DFT results

| compound | case | method | remark | result |
|---|---|---|---|---|
| Mg at the Σ11 (113)[1-10] symmetric tilt grain boundary in fcc Al | 1.08 solute atoms per nm² | PBEsol | the same calculation in r2SCAN missed its lab check | ΔE_seg of the lowest-energy segregation site vs. the most stable bulk Al site (negative = favourable) -0.12 eV |
| SiBr2 adsorbed on Si-terminated HfSi(210) (axes b < c < a) | - | RPBE//rev-vdW-DF2 | the same calculation in rev-vdW-DF2 missed its lab check on binding energies; some starts fell apart, so it may be short-lived | harmonic free energy of adsorption at 10 Pa and 200 °C -0.54 eV; harmonic free energy of adsorption at 10 Pa and 300 °C -0.29 eV; harmonic free energy of adsorption at 10 Pa and 400 °C -0.03 eV |